Simulation summary

Compound & Space group & Case & Functional & Remark & Result \\
\hline
Sc₄CNO₂ & I4/mmm & (100) surface plane, slab thickness = 9.0 Å & MS1 & - & work function Φ 2.1 eV \\
LaNiBi & P6₃/mmc & Pb_Bi, site fraction 1/12 & PBEsol & doubtful: the average over energy may be far from the value at the Fermi level itself, and can even change the other way & density of states within about 0.4 eV of the Fermi energy 0.599 states/eV per atom \\
TiNb₃Co₇Cu & R3m & Ag_Cu, site fraction 1/4 & HSE12s & - & density of states within about 0.4 eV of the Fermi energy 0.535 states/eV per atom \\
Ti2Ni2Sn & P42/mnm & (100) surface, 6.7 Å film & PBEsol & - & work function Φ 4.0 eV \\
PrAu₂Si₂ & I4/mmm & (100) surface plane, slab thickness = 8.5 Å & PBEsol & - & mean nearest-neighbour (NN) spacing 2.572 angstrom; z_max − z_min of the slab's atomic positions 6.571 angstrom; min. internuclear distance 2.339 angstrom \\
Hf₃Si₂ & P4/mbm & Ga_Si, site fraction 1/12 & HSE06 & - & density of states within about 0.4 eV of the Fermi energy 0.527 states/eV per atom \\
Ti₂CN & P-1 & - & HSE06 & - & density of states within about 0.4 eV of the Fermi energy 0.248 states/eV per atom \\
K₄CdBi₂ & R-3m & (11-20) surface plane, slab thickness = 15.2 Å & PBEsol & - & EA 2.9 eV \\